DFT results

Q: What does rev-vdW-DF2//r2SCAN+rVV10 give for RuO4 adsorbed on a full inhibitor layer of butyltrihydroxysilane (bound by Si(nBu)(OH)3 → SiC4H11O3* + H*; 2.8 per nm²), less one molecule per cell, on methylated amorphous SiO2 (a model of SiOCH), with 2.8 Si-CH3 and 1.4 OH per nm² (1.45 nm² cell) (remark: not checked against measurements; one patch of a glass that a learned potential made; the slab may have a lower form)?
A: The ΔE_ads for the molecularly adsorbed state (negative = stable) is -0.63 eV.